Calculated properties

We ran transition-state theory on r2SCAN+rVV10 on the reaction C2H3O2* + NH3 → AcOH + NH2* at a full inhibitor layer of acetic acid (bound by AcOH + OH* → C2H3O2* + H2O; 3.4 per nm²) on amorphous SiO2 with 4.1×10¹⁴ OH/cm² (1.45 nm² cell, gas at 10 Pa) (remark: this method missed its lab check on layers' densities and losses; a higher saddle may lie on the way; one patch of a glass that a learned potential made; the loss may only thin the layer; the slab has a lower form) and found that its log10 of the net rate per site in s⁻¹, ignoring competing reactions (150 °C) is -3.1, its log10 of the net rate per site in s⁻¹, ignoring competing reactions (250 °C) is -2.5, its log10 of the net rate per site in s⁻¹, ignoring competing reactions (350 °C) is -2.1 and its log10 of the net rate per site in s⁻¹, ignoring competing reactions (450 °C) is -1.8.
We ran transition-state theory on rev-vdW-DF2//r2SCAN+rVV10 on the reaction O-H* + MoO2Br2 → O-MoO2Br* + HBr at a full inhibitor layer of (dimethylamino)trimethylsilane (bound by SiMe3(NMe2) + H* → SiC3H9* + C2H7N; 2.7 per nm²), less one molecule per cell, on amorphous Al2O3 with 7.2×10¹⁴ OH/cm² (1.11 nm² cell, gas at 10 Pa) (remark: not checked against measurements; one patch of a glass that a learned potential made; the slab has a lower form; with estimated vibrations) and found that its log10 of the net rate per site in s⁻¹, ignoring competing reactions (250 °C) is 4.1, its log10 of the net rate per site in s⁻¹, ignoring competing reactions (400 °C) is 3.8 and its log10 of the net rate per site in s⁻¹, ignoring competing reactions (550 °C) is 3.3.
When the reaction C6H9* + H2 → hexyne + H* at a full inhibitor layer of 3-hexyne (bound by hexyne → C6H9* + ½ H2; 3.4 per nm²) on bare W(110) (1.48 nm² cell, gas at 10 Pa) is calculated with transition-state theory on r2SCAN+rVV10 (remark: this method missed its lab check on layers' densities and losses; a barrierless path may exist; a higher saddle may lie on the way; the loss may only thin the layer; the saddle may be that of another motion), the log10 of the net rate per site in s⁻¹, ignoring competing reactions (150 °C) is -31.4, the log10 of the net rate per site in s⁻¹, ignoring competing reactions (250 °C) is -21.5, the log10 of the net rate per site in s⁻¹, ignoring competing reactions (350 °C) is -15.0 and the log10 of the net rate per site in s⁻¹, ignoring competing reactions (450 °C) is -11.3.
We ran transition-state theory on r2SCAN+rVV10 on the reaction [C4H10O3P]H* + Hf(NEtMe)4 → [C4H10O3P]Hf(NEtMe)3* + HNEtMe (Hf(NEtMe)4 = tetrakis(ethylmethylamido)hafnium) at a full inhibitor layer of butylphosphonic acid (bound by BuPO3H2 → PC4H10O3* + ½ H2; 5.7 per nm²), less one molecule per cell, on bare Ru(0001) (1.57 nm² cell, gas at 10 Pa) (remark: not checked against measurements; a chelated product may be lower; a higher saddle may lie on the way; a product has no bond to the surface, and might desorb; from a constrained structure, not a true saddle; the reference layer relaxed to a lower form; the separated products may be too high; with estimated vibrations) and found that its log10 of the net rate per site in s⁻¹, ignoring competing reactions (150 °C) is -21.1, its log10 of the net rate per site in s⁻¹, ignoring competing reactions (250 °C) is -18.4 and its log10 of the net rate per site in s⁻¹, ignoring competing reactions (350 °C) is -16.5.
When the reaction Mo(C6H6)2 → C12H11Mo* + H* (by C-H scission, on the surface's metal atoms) at a full inhibitor layer of acetic acid (bound by AcOH → C2H3O2* + ½ H2; 5.6 per nm²) on pristine (100) surface of TiN (1.78 nm² cell, gas at 10 Pa) is calculated with transition-state theory on rev-vdW-DF2//r2SCAN+rVV10 (remark: not checked against measurements; a structure isn't fully relaxed; from a constrained structure, not a true saddle; the final products' energy is unknown; with estimated vibrations), the log10 of the net rate per site in s⁻¹, ignoring competing reactions (150 °C) is -50.5, the log10 of the net rate per site in s⁻¹, ignoring competing reactions (250 °C) is -40.8 and the log10 of the net rate per site in s⁻¹, ignoring competing reactions (350 °C) is -34.2.
When the reaction O-H* + Ru(tmm)(CO)3 → O-Ru(CO)3(tmm·H)* (Ru(tmm)(CO)3 = tricarbonyl(trimethylenemethane)ruthenium) at a full inhibitor layer of butanethiol (bound by BuSH + OH* → C4H9S* + H2O; 3.3 per nm²) on amorphous HfO2 with 6.7×10¹⁴ OH/cm² (1.19 nm² cell, gas at 10 Pa) is calculated with transition-state theory on rev-vdW-DF2//r2SCAN+rVV10 (remark: not checked against measurements; from a constrained structure, not a true saddle; one patch of a glass that a learned potential made; the product can fall back, so it assumes a further step that takes 1 s; the true top may be higher; with estimated vibrations), the log10 of the net rate per site in s⁻¹, ignoring competing reactions (150 °C) is -27.7, the log10 of the net rate per site in s⁻¹, ignoring competing reactions (250 °C) is -25.2 and the log10 of the net rate per site in s⁻¹, ignoring competing reactions (350 °C) is -23.4.
When the reaction [C2F3O2]* + Ru(EtCp)2 → EtCp* + [C2F3O2]Ru(EtCp) (Ru(EtCp)2 = bis(ethylcyclopentadienyl)ruthenium) at a full inhibitor layer of CF3COOH (bound by CF3COOH + NH2* → C2O2F3* + NH3; 3.4 per nm²) on amorphous Si3N4 with 4.3×10¹⁴ cm⁻² NH2 and 4.3×10¹⁴ cm⁻² NH (1.16 nm² cell, gas at 10 Pa) is calculated with transition-state theory on r2SCAN+rVV10 (remark: not checked against measurements; a structure isn't fully relaxed; from a constrained structure, not a true saddle; its edge-sharing tetrahedra may be unusually reactive; one patch of a glass that a learned potential made; other bonds change too; the final products' energy is unknown; the slab has a lower form; with estimated vibrations), the log10 of the net rate per site in s⁻¹, ignoring competing reactions (150 °C) is -61.6, the log10 of the net rate per site in s⁻¹, ignoring competing reactions (250 °C) is -50.1 and the log10 of the net rate per site in s⁻¹, ignoring competing reactions (350 °C) is -42.3.
When the reaction MoCl5 → MoCl5* (between the inhibitors) at a full inhibitor layer of butylamine (bound by BuNH2 → C4H10N* + ½ H2; 5.9 per nm²) on Mo(110) (clean surface) (1.54 nm² cell, gas at 10 Pa) is calculated with transition-state theory on r2SCAN+rVV10 (remark: not checked against measurements; each molecule is taken to wait as the bound ion; from a constrained structure, not a true saddle; the adsorbed precursor is ionized, so this holds only at about one per cell; the inhibitors move aside, over an unknown barrier; the top may be a constrained point on the way into the layer; with estimated vibrations), the log10 of the net rate per site in s⁻¹, ignoring competing reactions (250 °C) is -7.2, the log10 of the net rate per site in s⁻¹, ignoring competing reactions (400 °C) is -4.3 and the log10 of the net rate per site in s⁻¹, ignoring competing reactions (550 °C) is -3.6.